Computed values

formula & space group & method & result \\
\hline
CuAs$_{2}$ & No. 14 & DFT (r2SCAN) & single-crystal elastic constant C11 123 GPa; single-crystal elastic constant C12 54.6 GPa; single-crystal elastic constant C13 56.5 GPa; single-crystal elastic constant C22 122 GPa; single-crystal elastic constant C23 55.6 GPa; single-crystal elastic constant C33 109 GPa \\
C$_{3}$H$_{10}$Cl$_{2}$N$_{2}$O$_{4}$ & No. 2 & r2SCAN+rVV10 & single-crystal elastic constant C24 1.9 GPa; single-crystal elastic constant C25 -0.1 GPa; single-crystal elastic constant C26 -0.5 GPa; single-crystal elastic constant C34 2.2 GPa; single-crystal elastic constant C35 0.4 GPa; single-crystal elastic constant C36 -0.4 GPa \\
MnZr$_{6}$Ge$_{2}$ & No. 189 & DFT (r2SCAN) & single-crystal elastic constant C11 189 GPa; single-crystal elastic constant C12 73.8 GPa; single-crystal elastic constant C13 82.8 GPa; single-crystal elastic constant C33 134 GPa; single-crystal elastic constant C44 72.3 GPa \\
NbSe$_{3}$ & No. 11 & r2SCAN+rVV10 & single-crystal elastic constant C44 33.3 GPa; single-crystal elastic constant C55 25.1 GPa; single-crystal elastic constant C66 18.9 GPa; single-crystal elastic constant C15 2.6 GPa; single-crystal elastic constant C25 5.1 GPa; single-crystal elastic constant C35 15.9 GPa \\
Al$_{2}$Fe$_{2}$Bi$_{2}$O$_{9}$ & No. 55 & r2SCAN+U & single-crystal elastic constant C44 63.9 GPa; single-crystal elastic constant C55 44.1 GPa; single-crystal elastic constant C66 73.2 GPa \\
WCr2Ni9 & P4/mmm & DFT (r2SCAN) & single-crystal elastic constant C11 301 GPa; single-crystal elastic constant C12 165 GPa; single-crystal elastic constant C13 169 GPa; single-crystal elastic constant C33 291 GPa; single-crystal elastic constant C44 137 GPa; single-crystal elastic constant C66 137 GPa \\
Al$_{2}$CuY & No. 166 & DFT (r2SCAN) & single-crystal elastic constant C11 169 GPa; single-crystal elastic constant C12 54.7 GPa; single-crystal elastic constant C13 55.9 GPa; single-crystal elastic constant C33 188 GPa; single-crystal elastic constant C44 65.7 GPa; single-crystal elastic constant C14 -8.9 GPa \\
HfZrTi2P2 & I4mm & DFT (r2SCAN) & single-crystal elastic constant C11 250 GPa; single-crystal elastic constant C12 139 GPa; single-crystal elastic constant C13 92.6 GPa; single-crystal elastic constant C33 313 GPa; single-crystal elastic constant C44 93.2 GPa; single-crystal elastic constant C66 142 GPa \\